Computed values

tetragonal TaN (I41md) | r2SCAN | magnetization M: 0.00 μ_B/atom
Li3Ti4O8 (P-4m2) | PBEsol | heat of formation: -2.81 eV atom⁻¹
rhombohedral LuCuO2 (R-3m), temperature: 300 | Boltzmann equation in PET-MAD, on a structure that the potential relaxed and DFT didn't | average lattice thermal conductivity at room temperature from the Boltzmann transport equation with a machine-learned potential: 16.47 W/(m K) | lattice thermal conductivity along the most conductive direction at room temperature from the Boltzmann transport equation with a machine-learned potential: 17.56 W/(m K) | lattice thermal conductivity along the least conductive direction at room temperature (BTE, machine-learned potential): 15.93 W/(m K) | lattice thermal conductivity anisotropy ratio κ_max/κ_min at room temperature (BTE, machine-learned potential): 1.10 | mean phonon thermal conductivity κ_ph at room temperature for isotopically pure material (Boltzmann transport, machine-learned force field): 16.62 W/(m K) | average phonon linewidth-to-frequency ratio at room temperature from the Boltzmann transport equation with a machine-learned interatomic potential: 1.40 %
tetragonal Pt5HgZn4 (P4/mmm) | r2SCAN | heat of formation: -0.50 eV atom⁻¹
PtAu2S4 (Fmmm) | r2SCAN+rVV10 | heat of formation: -0.04 eV atom⁻¹
monoclinic SrTa2V2O11 (Cc) | r2SCAN | density: 5.12 g/cm3 | decomposition energy ΔE_d (compound minus competing phases): -5 meV atom⁻¹ | cohesion energy: 6.61 eV atom⁻¹
Tl2TeO6 (P321) | r2SCAN | density: 8.68 g/cm3 | decomposition energy ΔE_d (compound minus competing phases): -49 meV atom⁻¹ | cohesion energy: 3.54 eV atom⁻¹
Co3Mn7O11 (P21), temperature: 300 | r2SCAN+U | Γ_4ph/Γ_total of heat-carrying phonons at room temperature (r2SCAN+U, BTE): 15.7 % | phonon mean free path at 50% cumulative lattice thermal conductivity at room temperature (BTE, r2SCAN+U): 11.1 nm
rhombohedral Na3Mg6Al(PO4)6 (R-3c) | r2SCAN | density: 3.39 g/cm3 | decomposition energy ΔE_d (compound minus competing phases): 46 meV atom⁻¹ | cohesion energy: 5.37 eV atom⁻¹
orthorhombic NiPtS2 (Pmmm), (1 0 1) surface plane, without spin polarization | r2SCAN | VBM depth below vacuum: 5.55 eV
orthorhombic CdSnAsP (I212121) | r2SCAN+rVV10 | density: 5.27 g/cm3 | decomposition energy ΔE_d (compound minus competing phases): 4 meV atom⁻¹ | cohesion energy: 3.02 eV atom⁻¹
tetragonal Sc6RuN4 (I4/mmm) | r2SCAN | bulk modulus: 170 GPa
Ni2SbTe2 (P63/mmc) | r2SCAN | heat of formation: -0.27 eV atom⁻¹
trigonal Sc3Hf3Os4Ir2 (P-3m1) | r2SCAN | density: 14.99 g/cm3 | decomposition energy ΔE_d (compound minus competing phases): 21 meV atom⁻¹ | cohesion energy: 7.33 eV atom⁻¹ | density of states at the Fermi level: 0.17 per eV per atom
CsRu2P2 (I4/mmm) | r2SCAN, from the Fermi surface | ⟨ħω_p⟩: 3.13 eV
monoclinic K2CdSnTeSeS2 (Cc) | r2SCANh (remark: without LO-TO splitting) | highest optical phonon frequency at Γ: 346 cm^-1
cubic PtGeTe (P213), temperature: 300, bands: hse06, carriers: holes, doping: 19 | AMSET without the carriers' screening of phonons (r2SCAN's bands fitted to HSE06's, with spin-orbit coupling) | AMSET thermopower at room temperature for 10¹⁹ cm⁻³ hole doping: 300 μV/K | maximum p-type power factor at room temperature from AMSET: 145.1 μW/(cm K²) | (S²σ)_max for hole doping along the highest-PF axis (AMSET, T = 300 K): 145.1 μW/(cm K²) | best-to-worst-axis S²σ ratio at room temperature from AMSET, at the hole concentration that maximises the best-axis S²σ: 1.0 | p-type zT_max at room temperature for an assumed κ_lat: 1.78
wurtzite-derived MgGeN2 | r2SCAN | density: 4.41 g/cm3 | decomposition energy ΔE_d (compound minus competing phases): -257 meV atom⁻¹ | cohesion energy: 4.51 eV atom⁻¹; vs experiment: density 4.41 g/cm³ (X-ray density, X-ray powder diffraction)
cubic CoMnCr4O8 (F-43m) | r2SCAN+U | site magnetic moment (max.): 4.00 μB | saturation magnetization: 0.31 T | energy of the lowest non-ferromagnetic order relative to the ferromagnetic state: -38 meV per magnetic atom
monoclinic Sr2Hf3O8 (C2/m) | r2SCAN | cell volume per atom: 15.2 Å3/atom
ZnBeTe2 (P-4m2), temperature: 300 | r2SCAN+rVV10 | lattice thermal conductivity along [001] at room temperature obtained by solving the BTE with r2SCAN force constants: 18.84 W/(m K) | gain in phonon thermal conductivity at room temperature on removing isotope scattering (r2SCAN with a dispersion correction): 9.4 %
orthorhombic KInSiTe4 (I222), temperature: 900, bands: hse06, carriers: electrons, doping: 19 | strained cells' levels (r2SCAN, without spin-orbit coupling) | electron DP constant: 2.4 eV
monoclinic Ca2LaY5Te8 (C2/m) | r2SCAN+rVV10 | cell volume per atom: 30.1 Å3/atom
monoclinic Sr2CaGe2N2 (P21/m) | r2SCAN's bands fitted to HSE06's (with spin-orbit coupling) | signed HSE06+SOC energy gap of the underlying bands (negative = overlap): -1.96 eV
MgIn2Te4 (R-3m), (0001) surface | r2SCAN+rVV10 | VBM depth below vacuum: 4.96 eV
triclinic Zn(OH)2·H2O (P1) | HSE06 | calculated direct band gap: 5.18 eV
tetragonal Y2O2Te (I4/mmm) | r2SCANh | calculated energy gap: 1.89 eV
Sb4Te2Se (R-3m) | r2SCAN+rVV10 | cell volume per atom: 31.1 Å3/atom
monoclinic Sr3WO6 (P21/c) | r2SCAN | density: 6.11 g/cm3 | decomposition energy ΔE_d (compound minus competing phases): 6 meV atom⁻¹ | cohesion energy: 6.03 eV atom⁻¹
rhombohedral Rb7Na3Er4(IO3)F21 (R3m), gap: G0W0 | the Bethe-Salpeter equation (on r2SCAN's bands, from G0W0's gap) (remark: 4f levels left out) | calculated lowest dipole-allowed excitonic transition energy (using the G_0W_0 gap): 6.07 eV
cubic Ta3Sb (Pm-3n), (1 1 0) surface plane | r2SCAN | surface energy σ: 2.08 J m-2
ZrTiB4 (P6/mmm), spin-orbit: if heavy | r2SCAN | ρ(300 K) for 8 nm × 8 nm wire (r2SCAN, SOC-corrected where applicable): 26.4 μΩ cm